Computed values

Task: estimate the r2SCAN meta-GGA result for Nb₂W₂C₃ [R3m, #160].
Answer: energy of formation -0.3 eV/atom

Task: estimate the HSE06 hybrid DFT result for Hg₂GeSiAs₄ [I-4, #82].
Answer: energy of formation -0.1 eV/atom

Task: estimate the HSE06 hybrid DFT result for ordered Hf₂.₅Ti₀.₅Sn [I4/mmm, #139].
Answer: energy of formation -0.2 eV/atom

Task: estimate the HSE06 hybrid DFT result for Ti₄Ir [I4/m, #87].
Answer: energy of formation -0.5 eV/atom